| Formula | Space group | System | Method | Remark | Result | measured |
|---|---|---|---|---|---|---|
| Nb (niobium) | No. 229 | at a pressure of 12 GPa | WC | - | electronic DOS in a window of about ±0.2 eV centered on the Fermi energy 1.390 states/eV per atom; avg. Fermi velocity vF 6.055 10⁵ m/s | - |
| cubic barium titanate | - | - | WC | - | electron effective mass m* 0.56 m_0 | BaTiO3 (P4mm): electron mass 6.5 m_e (n-type) |
| MnFePtPd9 | P3m1 | - | DFT (PBE) | - | total magnetic moment per atom 0.84 μ_B/atom | - |
| CdNi2O4 | No. 227 | +0.75% equibiaxial strain in (110) | DFT (PBEsol) | - | ρ 6.438 g/cm3; average nearest-neighbor distance 1.977 angstrom; minimum distance from O to its nearest neighbors 1.946 angstrom; maximum first-shell O–neighbour separation r_max 2.144 angstrom; strain perpendicular to the (110) plane -0.895 % | - |
| SnTiC2 | No. 166 | -1.2% equibiaxial strain in (0001) | DFT (PBEsol) | - | atomic volume 11.4 A^3/atom | - |
| HfTiVN3 | No. 156 | +0.8% equibiaxial strain in (10-10) | DFT (r2SCAN) | - | electronic DOS in a window of about ±0.2 eV centered on the Fermi energy 0.484 states/eV per atom; strain energy 2.021 meV/atom; mean in-plane stress (negative in compression) 4.412 GPa | - |
| CuGe2 | No. 140 | initial structure: Fmmm | DFT (PBE) | doubtful: it includes the strain energy of another functional's geometry | ΔEf 0.16 eV per atom | - |
| Ti3MoN2 | No. 44 | -0.75% uniaxial deformation along [010] | MS2 | - | computed VBM–CBM gap 0.00 eV | - |
| Hf3SnO8 | No. 115 | at a pressure of 6 GPa | DFT (r2SCAN) | - | electron effective mass m* 0.47 m_0 | - |
| cubic perovskite calcium hafnate | - | at a pressure of 2 GPa | DFT (PBE) | - | computed minimum direct band gap 3.996 eV | - |
| Gd3InC | No. 221 | - | SevenNet-0 (machine-learned potential) | - | ΔEf -0.52 eV per atom | - |
| TiNb | No. 221 | - | MACE-MPA-0 (machine-learned potential) | - | atomic volume 17.6 A^3/atom | - |